HISS gives interstitial H near the interface of pseudomorphic Si on Si0.75Ge0.25(001) (bonded to 2 Si (charge +1) or 1 Si (charge -1), 6.8 Å into Si from interface 1) (remark: one site in one model; a metastable level in HSE06; the same calculation in HSE06 missed its lab check) a thermodynamic charge transition level ε(0/-1) referenced to the Si0.75Ge0.25 valence band maximum of 0.72 eV.